{"compound": "Pb2SnSTeSe", "space_group": "C2", "method": "HSE06", "calculated energy band gap [eV]": 0.53}
{"compound": "orthorhombic Sc₃TiN₄", "space_group": "Cmmm", "method": "HSE06", "calculated energy band gap [eV]": 0.00}
{"compound": "tetragonal Al₄GeSb₂Te", "space_group": "I4̄2m", "method": "HSE06", "calculated energy band gap [eV]": 1.60}
{"compound": "Ba2AlBiO6", "space_group": "Fm-3m", "method": "HSE06", "calculated energy band gap [eV]": 1.39}
{"compound": "BeHg2ZnTe4", "space_group": "R3m", "system": "-1.2% biaxial strain in the (10-10) plane", "method": "GW (G0W0 from r2SCAN)", "calculated energy band gap [eV]": 0.88}
{"compound": "1T-PtS₂", "space_group": "P3̄m1", "system": "+3.38% shear, axes [11̄00] and [0001]", "method": "vdW-DF3-opt2", "remark": "doubtful: it relaxed to a cell whose proportions differ from the given one's by over 8%", "calculated energy band gap [eV]": 0.07, "experiment": "unstrained PtS2 (P-3m1): band gap 0.95 eV"}
{"compound": "monoclinic Ti₃Se₂S₄", "space_group": "C2/m", "system": "P = 2 GPa", "method": "HISS", "remark": "doubtful", "calculated energy band gap [eV]": 0.59}
{"compound": "CsYCdCl6", "space_group": "P312", "method": "HSE06", "calculated energy band gap [eV]": 5.57}
{"compound": "Tl2HSeBr", "space_group": "P21/m", "system": "-1.2% biaxial strain in the (001) plane", "method": "LDA", "calculated energy band gap [eV]": 1.39}
{"compound": "cubic NbRhSi", "space_group": "F4̄3m", "method": "HSE06", "calculated energy band gap [eV]": 1.17}
{"compound": "monoclinic PdNiTe₄", "space_group": "P2/m", "system": "+6.75% shear, axes [001] and [010]", "method": "OFR2", "calculated energy band gap [eV]": 0.00}
{"compound": "triclinic LiLa₂TaS₄O₂", "space_group": "P1", "method": "BLYP", "calculated energy band gap [eV]": 1.56}
{"compound": "WC-type MoC", "system": "under biaxial strain of -2% in the (0001) plane", "method": "HSE03", "calculated energy band gap [eV]": 0.00, "experiment": "unstrained MoC (NaCl type, Fm-3m): band gap 0 eV (a metal, no gap)"}
{"compound": "tetragonal PbSnZn₂Te₄", "space_group": "I4̄", "method": "HSE12+SOC", "calculated energy band gap [eV]": 0.93}
{"compound": "orthorhombic La₂CuPtAu₂Ge₄", "space_group": "C222", "method": "HSE06", "calculated energy band gap [eV]": 0.00}
{"compound": "monoclinic Cu₂CdSnSe₃Te", "space_group": "Cm", "system": "under biaxial strain of -0.5% in the (010) plane", "method": "BEEF-vdW", "calculated energy band gap [eV]": 0.00}
{"compound": "1T-PtSe₂", "space_group": "P3̄m1", "system": "+2.25% shear, axes [112̄0] and [0001]", "method": "rVV10", "calculated energy band gap [eV]": 0.00, "experiment": "PtSe2 (1T, P-3m1): band gap 0.62 eV (film, bilayer, scanning tunneling spectroscopy)"}
{"compound": "tetragonal Y₄P₃Se", "space_group": "I4/mmm", "method": "optB86b-vdW", "calculated energy band gap [eV]": 0.00}
{"compound": "monoclinic Li₂In₂Se₃Te", "space_group": "C2", "method": "LDA", "calculated energy band gap [eV]": 1.44}
{"compound": "trigonal ordered AlAs₀.₂₅Sb₀.₇₅", "space_group": "P3m1", "method": "PBE0", "calculated energy band gap [eV]": 1.56}
{"compound": "BaFe2C2", "space_group": "I4/mmm", "system": "-1.5% biaxial strain in the (001) plane", "method": "HSE06", "calculated energy band gap [eV]": 0.00}
{"compound": "orthorhombic ordered Sr₀.₅Ca₀.₅I₂", "space_group": "Cmmm", "method": "HSE12+SOC", "calculated energy band gap [eV]": 4.77}
{"compound": "triclinic Cs₂Au₂HfSe₃S", "space_group": "P1", "system": "in the unit cell of Cs₂Ag₂HfSe₃S", "method": "ωB97X", "calculated energy band gap [eV]": 6.09}
{"compound": "orthorhombic LuAlTa₂O₈", "space_group": "Cmmm", "method": "RS-DDH", "calculated energy band gap [eV]": 4.45}